Formula & Space group & Method & Remark & Energy of mixing from Mg2Ge3O8 and Mg2Sn3O8 in the C2/m structure [meV/atom] \\
\hline
SnMg2Ge2O8 & C2/m & WC & doubtful: the cell and its end members may not have kept one structure & 15.06 \\